Calculated properties

compound, case, theory, largest H-Al-H angle [degrees]
gaseous AlH3(AsH3)⁺, "doublet, cation of: (arsine)trihydridoaluminium", ωB97X-D3(BJ), 133